Calculated properties

With r²SCAN ΔSCF on r²SCAN+rVV10 geometries, we obtain for an F atom (bonded to 2 Ru of the surface) of the adsorbed product of the step WF6 → WF5* + F* on (0001) face of ruthenium with 25% of its hcp hollows filled by oxygen in a 2×2 superstructure (adsorbate coverage of 0.99 per nm²) (remark: its lab check passed, but had no case like this; the product may have lower forms) a core-level F 1s binding energy (from the Fermi level, calibrated to one measured line) of 682.79 eV.
Calculations on the gas-phase oxidative addition Pt(CH3)2(CO)2 + HBr → PtH(CH3)2Br(CO)2 with CCSD(T)//ωB97X-D3(BJ) (remark: the same calculation in ωB97M-V missed its lab check on activation energies; its basis overbinds saddles with such heavy atoms, so the barrier is probably too low) yield an activation enthalpy at 298 K (from separated reactants, singlet path) of 101.0 kJ/mol.
Calculations on Fᵢ diffusion in CV (Fm-3m) (F on the C sublattice in equilibrium, displaced C ejected, ambient 1 bar HF plus 1 bar H₂, dilute-limit, compound formation neglected) with r²SCAN+rVV10 + harmonic transition-state theory on rescaled r²SCAN geometries and vibrations (remark: not checked against measurements; run without spin, though r2SCAN would give the crystal moments; the small cell strains the saddle, raising its energy; a lower path may have been missed) yield a log10 of the permeability in atoms/(m s) (100 °C) of -73.7, a log10 of the permeability in atoms/(m s) (400 °C) of -32.4 and a log10 of the permeability in atoms/(m s) (800 °C) of -13.2.
Calculations on the ligand transfer F* + SiCl(CH3)3 → Cl* + SiF(CH3)3, which hands Cl to a top Ga atom (originally bonded to 5 F) on 5-fold site on the GaF₃(01-12) surface (simulation cell with a 2.01 nm² cross-section parallel to the surface) with rev-vdW-DF2//r²SCAN+rVV10 (remark: not checked against measurements; the ligand ends on another atom) yield a reaction energy (from the separated reactants to the separated products) of -0.60 eV and a desorption energy of the gaseous product of 0.65 eV.
With DD-RSH-CAM, we obtain for vanadium (V, which isn't a vacancy) on B's site in Al7BN8 (Cm) (an ordered alloy) (remark: this method missed its lab check) a highest stable charge of 2 e and a lowest stable charge of -1 e.
Calculations on a van der Waals heterostructure of monolayer GaS on polar monolayer Ga₂Te₃ (α-In₂Se₃ structure) (2×2 GaS on the octahedral side of a √3×√3 polar layer strained to match, 30° twist, P away from GaS) with optB86b-vdW (remark: not checked against measurements) yield a valence band maximum relative to the vacuum above of -5.273 eV and a conduction band minimum relative to the vacuum above of -5.056 eV.
Calculations on an ordered monolayer of the alkyne C14H26 (R-C≡CH → RCC* + ½ H2, R = dodecyl) on bare Al(111) (3.63 molecules per nm², 1 per cell) with rev-vdW-DF2 (remark: this kind of calculation missed its lab check) yield a monolayer thickness (from the uncoated surface's top atom to the molecules', not counting H) of 12.3 Å.
With r²SCAN, we obtain for Ti on Zr's site in amorphous ZrB2 (mean over sites) (remark: not checked against measurements; a learned potential made the glass; sites were chosen for an easy hop of the host's atom) a binding energy to a neighbouring Zr vacancy (positive if they attract) of -0.11 eV, a barrier to hop into a neighbouring Zr vacancy of 1.33 eV and an activation energy of the vacancy hop relative to Zr's own (barrier difference less binding) of 0.14 eV.
Calculations on La_{Zr}-Ta_{Zr} in monoclinic O₂Zr (charge +1, spin 1/2, about C1 symmetry, nucleus: Zr with 7 O at 2.01 to 2.71 Å, 2.71 Å from the atom with the most spin) with r²SCAN on HSE06 geometries (remark: hardly checked against measurements for such a metal; a lower, rearranged state exists; the isotropic part is numerically unsure by about 3 MHz; the isotropic part lacks core polarization; in a test radical the isotropic part was over 25% off the all-electron value) yield an isotropic ⁹¹Zr hyperfine coupling a of 7.38 MHz.
With CCSD(T)//ωB97X-D3(BJ), we obtain for the SiHCl₂ + HF abstraction channel of the gas-phase F + SiH₂Cl₂ reaction a reaction enthalpy at 298 K of -179.9 kJ/mol.
Calculations on the band of the Si-H stretch of SiH bonded to three Si (one mode per cell) at the reacting site before the step Si-H* + SiPh(OMe)3 → Si-SiPh(OMe)2* + MeOH on H/Si(100)-(2×1) at 1 ML coverage (one H on each dimerized Si) (cell covering 1.2 square nanometres) with PBEsol (remark: not checked against measurements; rough, from few k-points) yield an infrared intensity (per cell, summed over both in-plane directions) of 19 km/mol.
Calculations on the reaction Ge-Se + HBr → Ge-Br + H-Se of one molecule with one Ge-Se bond in vitreous GeSe₂ (after reaction, site: 2.44 Å Ge–Se bond selected for low product energy, Ge coordinated by 2 Se, leaving Se by 2 Ge, angle to the bond 94°) with r²SCAN+rVV10 (remark: a learned potential made the glass) yield a Bader charge of the attacked Ge of 0.80 e, a Bader charge of the leaving Se of -0.18 e, a Bader charge of the molecule's Br of -0.52 e and a Bader charge of the transferred H of -0.02 e.
With LDA, we obtain for a CuInP2S6-type monolayer of CuBiP2Se6 in its polar form (the polar form is taken with its dipole pointing up, doped by two symmetric gates, carriers at 300 K, atoms held fixed) (remark: not checked against measurements; rough if the carriers fill a light pocket) a Fermi level minus the valence band maximum with 10×10¹³ holes per cm² of -32 meV, a Fermi level minus the valence band maximum with 3×10¹³ holes per cm² of 18 meV, a Fermi level minus the valence band maximum with 1×10¹³ holes per cm² of 51 meV, a Fermi level minus the conduction band minimum with 1×10¹³ electrons per cm² of 156 meV and a Fermi level minus the conduction band minimum with 3×10¹³ electrons per cm² of 307 meV.
Calculations on H at an interstitial site in amorphous In-Si oxide (In:Si = 5:1 at. ratio) (EF at CBM, ½H₂ as reference state, 155-atom structure no. 4) with DD-PBE0 (remark: a learned potential made the glass; not checked against measurements) yield a formation energy at the most stable site (charge +1) of -0.89 eV and a formation energy at the most stable site (charge -1, counting only the hydride at -1) of 0.41 eV.
Calculations on an O atom (bonded to 3 Ga at 1.87 to 1.93 Å) in amorphous ternary oxide containing gallium and zinc in a mole ratio of 1 to 5 (pristine structure from quench run 7) with r²SCAN (remark: such values missed their lab check; a learned potential made the glass) yield a quadrupole coupling C_Q of ¹⁷O of 4.67 MHz and a field-gradient asymmetry η of 0.38.
With HSE06 (partly with r²SCAN force constants) + T-matrix, we obtain for Ir_{Ge} in α-Ge (charge state -1) (remark: not checked against measurements; rough, as its electronic state depends on the k-points; rough, as an atom is too loosely held to be harmonic; the force constants are rough) a lowest resonant phonon-scattering frequency (sharp or broad, from the scattering phase shifts) of 0.65 THz.
With optB88-vdW on rev-vdW-DF2 geometries, we obtain for an ordered monolayer of the phosphonic acid C18H39O3P (R-PO(OH)2 → RPO3H* + ½ H2, R = octadecyl) on theta-TaN(0001) terminated by Ta (molecules packed at 3.84 per nm², 2 to a cell) (remark: not checked against measurements; noisy by about 0.05 eV) a work function of the uncoated surface of 5.26 eV.
With TASK, we obtain for interstitial H in the GeO₂/Ge(001) interface region (0.3 Å deep in the amorphous GeO₂ measured from interface #2, number of bonds: 1 to O for charge +1 e, 1 to Ge for charge -1 e) (remark: one site in one model; its rebonding leaves an atom further out short of a bond; the same calculation in HSE06 missed its lab check) an effective correlation energy U (charge 0) of -0.91 eV.
With r²SCAN+rVV10, we obtain for the reaction Si-O + H2 → Si-H + H-O of one molecule with one Si-O bond in borosilicate glass (BSG) with 4 B atoms per 15 Si atoms (Si₃₀B₈O₇₂ cell) (initial state with the molecule next to one representative site: d(Si–O) = 1.63 Å, ∠Si–O–Si = 124°, attacked Si neighbors 4 O, leaving O neighbors 2 Si) (remark: the glass is a bond-switching model) a distance from the attacked Si to the leaving O of 1.63 Å, a distance from the attacked Si to the molecule's attacking H of 5.29 Å, a distance from the molecule's attacking H to the transferred H of 0.75 Å and a distance from the leaving O to the transferred H of 4.62 Å.
Calculations on Tc_{Al} in alpha-Al₂O₃ (charge +1, spin 3/2, about C3 symmetry, nucleus: Al with 6 O at 1.82 to 2.05 Å, 2.72 Å from the atom with the most spin) with PBEsol on HSE06 geometries yield a quadrupole coupling eQVzz/h of ²⁷Al of 5.94 MHz and a net spin on the atom (in its Voronoi cell) of 0.005 electrons.
With transition-state theory on HSE06-D3(BJ)//r²SCAN+rVV10, we obtain for the reaction SiH2Cl2(g) → SiH2Cl* + Cl* (dissociative adsorption; SiH2Cl goes to the In adatom and Cl to the In rest atom) at an adatom and the nearest rest atom (bare In and bare In) on bare InN(0001)-2×2 surface with In adatoms (cell cross-section 1.30 nm² parallel to the surface) (remark: r2SCAN+rVV10 missed its lab check on barriers; a lower path may exist; the path was followed in a higher electronic state) a log10 of the rate of crossing the barrier in s⁻¹ (from the gas at 1 Torr, per free site, 400 °C) of 3.0, a log10 of the rate of crossing the barrier in s⁻¹ (from the gas at 1 Torr, per free site, 550 °C) of 2.8, a log10 of the rate of crossing the barrier in s⁻¹ (from the gas at 1 Torr, per free site, 700 °C) of 2.7, a log10 of the rate constant of crossing the barrier in s⁻¹ (from the adsorbed state, 400 °C) of 8.5, a log10 of the rate constant of crossing the barrier in s⁻¹ (from the adsorbed state, 550 °C) of 9.2 and a log10 of the rate constant of crossing the barrier in s⁻¹ (from the adsorbed state, 700 °C) of 9.7.
With ωB97M-V//r²SCAN+rVV10, we obtain for the reaction O-H* + SbI3 → O-SbI2* + HI (first ligand exchange) on α-cristobalite SiO2(101) with 4.9 single silanols per nm² (1.63 nm² cell) (remark: r2SCAN+rVV10 missed its lab check on barriers; a higher saddle may lie on the way) an activation barrier (from the adsorbed state) of 1.13 eV, a transition-state energy (relative to the separated reactants) of 0.31 eV, a reverse barrier (from the adsorbed products) of 0.32 eV and an overall barrier (largest rise from any state to a later one, desorption included) of 1.16 eV.
Calculations on [Zr(C₆H₅O₃)(OH)₃(H₂O)] (solvent: water) (distorted octahedral, singlet, ligand bound by 1 carbonyl O and 1 phenolic O; ligand, in any protonation state: maltolate) with B3LYP-D4/C-PCM with no outer waters yield a highest harmonic wavenumber of 3842 cm-1.
With B2GP-PLYP-D3(BJ)//ωB97X-D3(BJ), we obtain for the gas-phase ion-pair formation e⁻ + SeCl(OSiMe3) → SeCl⁻ + OSiMe3⁺ (rearranged) + e⁻ (remark: not checked against measurements) a thermochemical threshold energy at 0 K of 6.43 eV.